Formula & System & Functional & Dipole moment change Δμ$_{z}$ per cell (z pointing out of the surface, after minus before the step, any volatile product removed) [e Å] \\
\hline
Si(100)-(2×1):H with one H per dimer atom & etch step (*Si)2(*SiH)SiF + HF(g) + H2O(g) → (*Si)(*SiH)SiF2 + *SiH + H2O(g) (HF breaking the Si-Si back bond, with H2O as the proton's relay; biaxially strained by +2%), periodic slab with a lateral area of 1.23 nm² & r²SCAN+rVV10 & -0.09 \\